- V$_5$RhPt$_4$ (P4/mmm), Zn-for-Pt substitution ($\mathrm{Zn_{Pt}}$) (site 1 of 2), 25% Zn: r2SCAN lattice constant a 2.687 Å, lattice constant c 19.07 Å, mean distance from the doped site to its 12 nearest neighbours 2.678 Å, change in volume per atom -0.797 %
- Ga$_5$AlAs$_2$Sb$_4$ (Pmm2): r2SCAN lattice constant a 4.239 Å, lattice constant b 4.242 Å, lattice constant c 17.91 Å
- Zr$_8$Sn, (110)-oriented slab, about 14 Å thick ({100} on the underlying cubic axes): PBEsol lattice constant a 4.268 Å, lattice constant b 13.62 Å, mean distance to the nearest neighbour 3.049 Å, height between the outermost atoms 11.15 Å
- Co$_4$PtNi (Pmm2): PBEsol lattice constant a 2.554 Å, lattice constant b 3.484 Å, lattice constant c 7.624 Å, density 11.98 g/cm³, mean distance to the nearest neighbour 2.420 Å, shortest distance between two atoms 2.388 Å
- In$_4$GaAl$_3$P$_8$ (Cm), Tl-for-Al substitution ($\mathrm{Tl_{Al}}$) (site 2 of 2), 1 in 6: r2SCAN lattice constant a 13.99 Å, lattice constant b 8.094 Å, lattice constant c 7.007 Å, mean distance from the doped site to its 4 nearest neighbours 2.579 Å, change in volume per atom 1.846 %
- SrIrZnSn (R3m): r2SCAN lattice constant a 4.433 Å, lattice constant c 17.01 Å, density 7.980 g/cm³, mean distance to the nearest neighbour 2.790 Å, shortest distance between two atoms 2.577 Å
- HfTaN (P4/nmm): r2SCAN lattice constant a 3.306 Å, lattice constant c 7.734 Å
- ZrGa2-type TiAl$_2$, Ag-for-Ti substitution ($\mathrm{Ag_{Ti}}$), 8.33% Ag: r2SCAN lattice constant a 3.930 Å, lattice constant b 12.06 Å, lattice constant c 3.998 Å, mean distance from the doped site to its 12 nearest neighbours 2.834 Å, change in volume per atom 0.434 %
- IrCo6Ni5 (Immm): r2SCAN lattice constant a 3.559 Å, lattice constant b 7.243 Å, lattice constant c 10.28 Å, density 10.51 g/cm³, mean distance to the nearest neighbour 2.439 Å, shortest distance between two atoms 2.418 Å
- MgScPtCu (F$\bar{4}$3m), Ni-for-Pt substitution ($\mathrm{Ni_{Pt}}$), 1 in 8: r2SCAN lattice constant a 6.379 Å, mean distance from the doped site to its 8 nearest neighbours 2.728 Å, change in volume per atom -0.735 %
- 2H-tungsten telluride (P6$_3$/mmc), Ir-for-W substitution ($\mathrm{Ir_{W}}$), 1 in 8: r²SCAN+rVV10 lattice constant a 3.545 Å, lattice constant c 14.23 Å, mean distance from the doped site to its 6 nearest neighbours 2.739 Å, change in volume per atom 0.563 %
- Al$_6$N$_4$PSb (Cm): r2SCAN lattice constant a 17.91 Å, lattice constant b 3.331 Å, lattice constant c 6.002 Å
- Ru2Al3 (I4/mmm), Si substituting for Ru, 1 in 10: r2SCAN lattice constant a 3.090 Å, lattice constant c 14.26 Å, mean distance from the doped site to its 14 nearest neighbours 2.813 Å, change in volume per atom 0.701 %
- Sr$_2$Au$_3$Zn$_4$Al (C222), Ga-for-Au substitution ($\mathrm{Ga_{Au}}$) (5-fold site), 1 in 9: PBEsol lattice constant a 6.011 Å, lattice constant b 6.015 Å, lattice constant c 11.21 Å, mean distance from the doped site to its 5 nearest neighbours 2.556 Å, change in volume per atom -0.407 %
- CeRuSi$_3$ (I4mm), Os-for-Ru substitution ($\mathrm{Os_{Ru}}$), 1 in 5: r2SCAN lattice constant a 4.177 Å, lattice constant c 9.958 Å, mean distance from the doped site to its 5 nearest neighbours 2.359 Å, change in volume per atom 0.265 %
- chalcopyrite copper indium telluride, Sb-for-Te substitution ($\mathrm{Sb_{Te}}$), 1 in 16: r2SCAN (remark: doubtful: the k-mesh, or the interpolation on it, may be too coarse) lattice constant a 6.253 Å, lattice constant c 12.40 Å
- pentafluorophenylsilver (Cmcm), B-for-C substitution ($\mathrm{B_{C}}$) (site 1 of 4), 8.33% B: HSE06+D3 (remark: doubtful: two programs disagree under rVV10) lattice constant a 10.23 Å, lattice constant b 11.46 Å, lattice constant c 5.599 Å
- L12 MnNi3 (Pm-3m), Zn substituting for Mn, 1 in 8: r2SCAN lattice constant a 3.545 Å, mean distance from the doped site to its 12 nearest neighbours 2.503 Å, change in volume per atom -0.280 %
- Mn$_5$Al$_8$ (R3m), Cu-for-Al substitution ($\mathrm{Cu_{Al}}$) (next to 8 Al and 4 Mn), 1 in 16: PBEsol (remark: doubtful) lattice constant a 12.42 Å, lattice constant c 7.619 Å, mean distance from the doped site to its 12 nearest neighbours 2.604 Å, change in volume per atom -0.756 %
- Ge$_2$As$_2$Te$_5$ (P$\bar{3}$m1), Pd-for-Ge substitution ($\mathrm{Pd_{Ge}}$), 12.5% Pd: r²SCAN+rVV10 lattice constant a 4.079 Å, lattice constant c 16.64 Å, mean distance from the doped site to its 6 nearest neighbours 2.821 Å, change in volume per atom -2.926 %
- HgZn$_5$S$_3$Se$_3$ (Pm), P-for-S substitution ($\mathrm{P_{S}}$) (next to 2 Hg and 2 Zn), 1 in 6: r2SCAN lattice constant a 6.893 Å, lattice constant b 3.936 Å, lattice constant c 9.760 Å, mean distance from the doped site to its 4 nearest neighbours 2.373 Å, change in volume per atom -0.114 %
- TaMo3Se8 (Pmm2): r²SCAN+D3(BJ) lattice constant a 3.342 Å, lattice constant b 12.89 Å, lattice constant c 5.794 Å
- As$_8$Se$_3$ (R$\bar{3}$m): r²SCAN+D3(BJ) lattice constant a 3.745 Å, lattice constant c 61.06 Å
- tetraarsenic triselenide (R$\bar{3}$m), Si-for-As substitution ($\mathrm{Si_{As}}$) (3-fold site), 1 in 28: rVV10 lattice constant a 3.861 Å, lattice constant c 38.98 Å, mean distance from the doped site to its 3 nearest neighbours 2.504 Å, change in volume per atom -0.287 %
- NaBa$_3$TaO$_6$ (R$\bar{3}$c), Hf-for-Ta substitution ($\mathrm{Hf_{Ta}}$), 1 in 4: r2SCAN lattice constant a 10.31 Å, lattice constant c 11.98 Å, mean distance from the doped site to its 6 nearest neighbours 2.101 Å, change in volume per atom 0.723 %
- InGa$_4$P$_5$ (R3m), Zn-for-Ga substitution ($\mathrm{Zn_{Ga}}$) (site 2 of 4), 25% Zn: r2SCAN lattice constant a 3.900 Å, mean distance from the doped site to its 4 nearest neighbours 2.373 Å, change in volume per atom -0.577 %
- Sr5Zn6 (C2/m): r2SCAN lattice constant a 4.577 Å, lattice constant b 31.60 Å, lattice constant c 4.523 Å
- LaCrS$_3$ (Pnma), P-for-S substitution ($\mathrm{P_{S}}$) (next to 2 Cr), 1 in 24: r2SCAN lattice constant a 7.887 Å, lattice constant b 3.821 Å, lattice constant c 13.23 Å, mean distance from the doped site to its 2 nearest neighbours 2.414 Å, change in volume per atom 0.046 %
- Yb3InC (Pm-3m), Si substituting for C, 1 in 7: r2SCAN lattice constant a 4.961 Å, mean distance from the doped site to its 6 nearest neighbours 2.699 Å, change in volume per atom 4.427 %
- Cd3Hg3S4Se2 (P3m1), I substituting for Se (next to 4 Cd), 1 in 6: r2SCAN lattice constant a 4.278 Å, lattice constant c 20.92 Å, mean distance from the doped site to its 4 nearest neighbours 3.037 Å, change in volume per atom 2.515 %
- Ti$_4$In$_2$CO (P$\bar{3}$m1), B-for-C substitution ($\mathrm{B_{C}}$), 1 in 4: r2SCAN lattice constant a 3.154 Å, lattice constant c 13.86 Å, mean distance from the doped site to its 6 nearest neighbours 2.173 Å, change in volume per atom 1.601 %
- V2O3 (R-3): PBEsol lattice constant a 4.768 Å, lattice constant c 14.76 Å